* BrClIn2 (space group P4/mmm), 1/1 superlattice: hybrid DFT (HSE06) hole eff. mass (directional harmonic avg.) 0.309 m0, Voigt–Reuss–Hill shear modulus 5.42 GPa, Young's modulus (Voigt–Reuss–Hill average) 14.71 GPa, VRH Poisson's ratio 0.358
* montroydite (HgO) (space group Pnma): HSE06+D3(BJ) median optical transition energy 6.922 eV
* L12 Co3Ta (space group Pm-3m): DFT-LDA N(E) within ~0.4 eV of EF 1.152 states/eV per atom
* TaVIr2 (space group P4/mmm), 2 + 2 superlattice: DFT (r2SCAN) N(E) within ~0.4 eV of EF 0.899 states/eV per atom
* PtSbYb (space group F-43m): HISS N(E) within ~0.4 eV of EF 0.776 states/eV per atom
* B19 TiAu (space group Pmma): hybrid DFT (HSE06) magnetic moment per atom 0.67 μB/atom
* bct tin (space group I4/mmm): DFT (r2SCAN) N(E) within ~0.4 eV of EF 0.523 states/eV per atom, Voigt–Reuss–Hill shear modulus 10.88 GPa, Young's modulus (Voigt–Reuss–Hill average) 30.47 GPa, stiffness matrix element C11 58.32 GPa, stiffness matrix element C12 42.41 GPa, stiffness matrix element C13 48.69 GPa; vs expt.: Sn (I41/amd): Young's modulus 44.3 GPa (298 K, commercially pure); Sn (tetragonal, I41/amd): shear modulus 18.4 GPa
* MnIr3 (space group P63/mmc): TM (remark: not the ground state; doubtful: it includes the strain energy of another functional's geometry) formation enthalpy -0.12 eV per atom
* 2H-tantalum disulfide: OFR2 N(E) within ~0.4 eV of EF 0.635 states/eV per atom
* Hg2MgSSe4TeZn3 (space group Cm), 2/2 superlattice: PET-OMAD-S (machine-learned potential) atomic volume 25.3 Å^3/atom
* CaCe3Se4 (space group Cmmm): PBEsol+SOC calculated VBM–CBM gap 0.00 eV
* PdPtTe2 (space group P-3m1), 1/1 superlattice: SCAN N(E) within ~0.4 eV of EF 0.476 states/eV per atom